Calculations on a Ga atom (bonded to 4 O; 3.41 Å from the defect) at an O vacancy holding one H (charge -1; as H on metal; the missing O was bonded to 3 Ga; nearest metals Ga at 1.6 Å, Ga at 1.8 Å, Ga at 2.1 Å, Ga at 3.4 Å and Ga at 3.6 Å) in amorphous InGaZnO_x (In/Ga/Zn molar ratio 1/3/2) with HSE06 on r2SCAN geometries (remark: such values missed their lab check; a learned potential made the glass; metals trap two of the electrons, and in HSE06 such forms are almost never as stable as charge +1) yield a gallium-71 quadrupolar coupling C_Q of 33.2 MHz.

With r2SCAN, we obtain for an In atom (bonded to 4 O and 1 H; to 4 O without the defect; 1.96 Å from the defect) at interstitial H (charge -1; as H on metal; nearest metals Zn at 1.7 Å, In at 2.0 Å, Zn at 3.0 Å, In at 3.0 Å and Zn at 3.5 Å) in amorphous InGaZnO_x (In/Ga/Zn molar ratio 2/1/3) (remark: such values missed their lab check, which had only other elements; a learned potential made the glass; usually not the lowest form at this charge) a ¹¹⁵In NMR quadrupolar coupling parameter C_Q of -169 MHz and a η (EFG) of 0.49.

With r2SCAN+rVV10 with HSE06 band edges, we obtain for the Zn(i) defect in 2H-MoSe2 (P63/mmc, no. 194) (remark: a lower state may be missing) a charge-state transition level (2+/+) referenced to the VBM of 0.47 eV, a charge-state transition level (2+/+) under the CBM of 0.92 eV, a charge-state transition level (+/0) referenced to the VBM of 0.76 eV and a charge-state transition level (+/0) under the CBM of 0.63 eV.

Calculations on a C atom (bonded to H and 2 C, and to Si of the surface) of intact adsorbed thiophene on clean (010)-oriented NiSi surface (Pnma convention, b shorter than a and c) (coverage = 0.89/nm2) with PBEsol ΔSCF on r2SCAN+rVV10 geometries (remark: not checked against measurements; the thin slab distorts; the surface is metastable, as it has a lower form) yield a core-level C 1s binding-energy shift (relative to C bonded to H and 2 C in gaseous thiophene, after adding the adsorbate-free surface's work function) of -1.22 eV.

With PBE0-D3(BJ)/SMD//B3LYP-D4, we obtain for the Si-Si oxidation step for Si in HF/H2O2/H2O solution (cluster model: Si(SiH3)F2-SiH3) (3 extra explicit H2O, preassociated etchant at 1 mol/L, multistep oxidation) (remark: this method missed its lab check) a Gibbs energy of activation at 25 °C taken as the largest increase from the reactants or any preceding minimum of 55.4 kJ/mol and a per-bond log10 TST rate (rate in s⁻¹) for 1 M preassociated etchant at T = 25 °C of 3.1.

With r2SCAN+rVV10, we obtain for the reaction Zn(tfac)* + Htfac(g) → Zn(tfac)2* + H* (on O) (tfac = trifluoroacetylacetonate) at a top Zn atom (originally bonded to 3 O) on wurtzite-type ZnO(10-10), clean surface (1.34 nm^2 surface supercell) (remark: not checked against measurements; a state may be metastable; crowded by its periodic images) a reaction energy for uptake of the ligand of -1.75 eV.

With PBEsol, we obtain for a nearest-neighbor H(i)–B(Ge) pair in Ge-I (at the measured lattice, charge 0, C3v symmetry, local vibrational mode: the 2nd highest of 4, 2-fold degenerate) a harmonic vibrational frequency (64-site supercell, single k-point) of 595 cm-1.

With r2SCAN+rVV10, we obtain for antipolar orthorhombic ZrO2 (space group Pbca) with substitutional molybdenum at 12.5% of cation sites and charge-compensating vacancies at 6.25% of cation sites (relaxed lattice parameters and positions (zero stress), one Zr26Mo4O64 SQS, no configurational averaging) a mean Bader charge on Mo atoms of 2.82 e, a mean Bader charge on Zr atoms of 2.68 e and a mean Bader charge on O atoms of -1.27 e.

With r2SCAN-D4//rev-vdW-DF2, we obtain for solid W(C4H7)(C5H5)(CO)2 (C4H7 has SMILES C=C([CH2-])C) (molecular crystal, space group P21/c, 4 formula units per primitive cell, hypothetical packing copied from the Cr analogue) (remark: the same calculation in rev-vdW-DF2 missed its lab check on differences between like compounds) an electronic sublimation energy (no vibrational corrections) of 98.8 kJ/mol, an enthalpy of sublimation at 298 K, estimated as the static sublimation energy minus 2RT of 93.9 kJ/mol and a change in D4 dispersion energy on sublimation (static, gas minus crystal) of 53.0 kJ/mol.

Calculations on the reaction O-H* + MoCl5 → O-MoCl4* + HCl at a full inhibitor layer of tris(dimethylamino)(methyl)silane (bound by SiMe(NMe2)3 + H* → SiC5H15N2* + C2H7N; 1.4 per nm²), less one molecule per cell, on amorphous SiO2 with 4.1 OH per nm² (1.45 nm² cell, gas at 10 Pa) with transition-state theory on optB88-vdW//r2SCAN+rVV10 (remark: not checked against measurements; one patch of a glass that a learned potential made; the slab has a lower form; with estimated vibrations) yield an Arrhenius activation energy Ea with the adsorbed state as initial state, T = 400 °C of 0.74 eV, a log k (base 10, k in s⁻¹) for the surface reaction from the adsorbed state at 400 °C of 7.7, a log10 of the rate constant of the reverse reaction in s⁻¹ at 400 °C of 9.1, an Ea,des of the gaseous product at 400 °C (Arrhenius) of 0.29 eV, a common logarithm of k_des in s⁻¹ for the volatile product at 400 °C of 12.1 and a log10 of the reaction probability at 400 °C of -0.3.

With HSE06, we obtain for the Ru(Hf) defect in monoclinic HfO2 (P21/c, no. 14) (charge -1, spin 1/2, about C1 symmetry, nucleus: O with 3 Hf at 2.08 to 2.13 Å, 2.66 Å from the atom with the most spin) a ¹⁷O A-tensor eigenvalue of smallest magnitude of -18.8 MHz, a ¹⁷O principal hyperfine coupling constant (middle by magnitude) of -18.8 MHz, a principal component of A(¹⁷O) with the largest absolute value of -39.1 MHz and a core-polarization contribution to the ¹⁷O isotropic hyperfine coupling constant of 5.11 MHz.

Calculations on gaseous FeOCl2⁺ (sextet, rearranged, cation of: dichlorooxoiron) with ωB97X-D3(BJ) yield a q_Hirshfeld(Fe) of 0.82 e, a q_Hirshfeld(O) of -0.14 e, a lowest Hirshfeld (stockholder) charge at any one chlorine centre of 0.02 e, a maximum Hirshfeld partial charge among the Cl atoms of 0.30 e, a net Hirshfeld spin population at the Fe site of 4.04 and a net Hirshfeld spin population at the O site of 0.37.

With r2SCAN-D4//ωB97X-D3(BJ), we obtain for the gas-phase dissociative electron attachment e⁻ + HfPhCl3 → HfCl3⁻ + Ph (remark: not checked against measurements) a 0 K thermochemical limit for the reaction of 2.52 eV.

Calculations on bis(ethylcyclopentadienyl)ruthenium adsorbed on clean cobalt (0001) surface (simulation cell cross-section 0.84 nm²) with transition-state theory on optB88-vdW//r2SCAN+rVV10 (remark: not checked against measurements; a lower, reacted state exists; crowded by its periodic images) yield an Arrhenius activation energy for molecular desorption (250 °C) of 1.11 eV, a common logarithm of k_des in s⁻¹ for the molecularly adsorbed species leaving intact at 150 °C of 4.3, a common logarithm of k_des in s⁻¹ for the molecularly adsorbed species leaving intact at 250 °C of 6.9, a common logarithm of k_des in s⁻¹ for the molecularly adsorbed species leaving intact at 350 °C of 8.6 and a common logarithm of k_des in s⁻¹ for the molecularly adsorbed species leaving intact at 450 °C of 9.8.

With HSE06 ΔSCF on r2SCAN+rVV10 geometries, we obtain for a C atom (in C2H5; bonded to 2 H and C, and to Si of the surface) of reacted GaEt3 (split into C4H10FGa (with F from the slab, with no bond to the surface) and C2H5 (on Si)) on (2×1)-reconstructed Si(100) surface with each dimer atom capped by one F (coverage = 0.85/nm2) (remark: not checked against measurements; other products may be lower) a core-level C 1s binding-energy shift (relative to C bonded to 2 H, C and Ga in gaseous GaEt3) of 0.62 eV.

With ωB97M-V//ωB97X-D3(BJ), we obtain for the gas-phase dissociative ionization e⁻ + SnCl3(OiPr) → SnCl2(OiPr)⁺ + Cl + 2 e⁻ (remark: not checked against measurements) a 0 K thermochemical limit for the reaction of 11.70 eV.

With HSE06 ΔSCF on r2SCAN geometries, we obtain for a Zn atom (with a share of the trapped electrons; neighbours O at 1.96, 1.98 and 2.03 Å; nearest metal Ga at 2.52 Å; 1.53 Å from the defect) at an O vacancy (charge 0; the missing O was bonded to 1 Ga and 3 Zn; nearest metals Zn at 1.5 Å, Ga at 1.5 Å, Zn at 2.0 Å, Zn at 2.3 Å and Zn at 3.4 Å) in amorphous InGaZnO_x (In/Ga/Zn molar ratio 1/3/6) (remark: not checked against measurements; a learned potential made the glass) a Zn 2p XPS binding energy shift vs. the mean over Zn atoms in the defect-free film of -0.13 eV.

Calculations on interstitial H (charge 0; as H on metal; nearest metals Zn at 1.8 Å, Zn at 1.9 Å, In at 2.1 Å, Zn at 2.1 Å and In at 3.2 Å) in amorphous InGaZnO_x (In/Ga/Zn molar ratio 5/1/6) with r2SCAN (remark: not checked against measurements; a learned potential made the glass; the structure isn't a minimum in HSE06; this form is never the stable one in HSE06) yield an rms width of the whole ESR spectrum from In, Ga and H hyperfine coupling of 17.2 mT, a square root of the second central moment of the full EPR spectrum due to In, Ga and H hyperfine interactions without the nucleus contributing most of 12.2 mT and a spin PR (fraction of the ~160-atom supercell) of 0.052.

With r2SCAN, we obtain for He bound to a monovacancy in Mo (Im-3m, no. 229) (remark: not checked against measurements) a log10 of the vacancy concentration per host atom required to trap 50% of the He at 100 °C of -49.1, a log10 of the vacancy concentration per host atom required to trap 50% of the He at 400 °C of -26.9 and a log10 of the vacancy concentration per host atom required to trap 50% of the He at 800 °C of -16.7.

With ωB97M-V//ωB97X-D3(BJ), we obtain for the gas-phase dissociation HfCl(NH2)⁻ → Hf(NH2) + Cl⁻ (remark: not checked against measurements) a dissociation energy (T = 0 K) of 2.27 eV.

Calculations on Cl on O's site in amorphous InGaZnO4 of low density (4.75 g/cm³) (at an O site originally bonded to Zn at 2.06 Å, In at 2.07 Å, In at 2.09 Å, Fermi level at the conduction band minimum, against ½Cl2 and ½O2) with HSE06 (remark: a learned potential made the glass; not checked against measurements; one site in one model) yield an E^f (q = +1) of 0.89 eV.

With rev-vdW-DF2, we obtain for PO_ads → O_ads + P_ads on the (111) surface of iridium (remark: this method missed its lab check) an intrinsic activation energy of the surface step, from the adsorbed reactant of 1.45 eV.

With B3LYP-D4/C-PCM, we obtain for the fourth transition state in the aqueous cleavage of the Si-N bond of Si(NH2)2F-NHSiH3 (a cluster model of silicon nitride) by acid hydrolysis with H3O⁺ (1 further explicit water, etchant at 1 mol/L, associative path; at this point: Si-N breaks) a silicon–nitrogen separation along the bond to the leaving group of 3.083 Å and an imaginary-mode frequency νi (magnitude) of 110 cm-1.

With transition-state theory on r2SCAN+rVV10, we obtain for the reaction [C5H7O2]* + Hf(OiPr)4 → OiPr* + [C5H7O2]Hf(OiPr)3 (Hf(OiPr)4 = tetraisopropoxohafnium) at a full inhibitor layer of acetylacetone (enol) (bound by Hacac + NH2* → C5H7O2* + NH3; 3.4 per nm²), less one molecule per cell, on a-Si3N4 with an areal density of 4.3 per nm² for NH2 and 4.3 per nm² for NH (at a gas pressure of 10 Pa, in a 1.16 nm² simulation cell) (remark: not checked against measurements; crowded by its periodic images; its edge-sharing tetrahedra may be unusually reactive; one patch of a glass that a learned potential made; the slab has a lower form; with estimated vibrations) a lg(r_net / s⁻¹) per site, competing pathways excluded, T = 150 °C of -26.3, a lg(r_net / s⁻¹) per site, competing pathways excluded, T = 250 °C of -22.4 and a lg(r_net / s⁻¹) per site, competing pathways excluded, T = 350 °C of -19.8.